Computed values

* c-silicon, complex of gallium at a substitutional site and the iron interstitial (Ga_{Si}–Fe_{i}), charge 0, spin 3/2, about C3v symmetry, nucleus: Ga with 4 Si at 2.33 to 2.44 Å and 1 Fe at 2.49 Å, part of the defect, 2.49 Å from the atom with the most spin: PBEsol on HSE06 geometries site spin magnetisation (Voronoi-cell integration) 0.079 electrons